## α-cristobalite SiO2(101) with 4.9 single silanols per nm², band of the symmetric C-H stretch of CH3 bonded to N (5 modes per cell) at the reacting site after the step Zr-O-H* + Hf(NMe2)4 → Zr-O-Hf(NMe2)3* + HNMe2 (earlier: ZrCl4 binds at O-H and loses Cl as HCl, then H2O replaces the grafted group's Cl with OH, releasing HCl (three times)), 1.6 nm² cell
r2SCAN+rVV10 results
remark: such values missed their lab check in r2SCAN+rVV10; the product may have lower forms
harmonic band position averaged over modes with intensities as weights: 2936 cm^-1
anharmonic frequency (Morse estimate): 2802 cm^-1
harmonic frequency with H replaced by D: 2109 cm^-1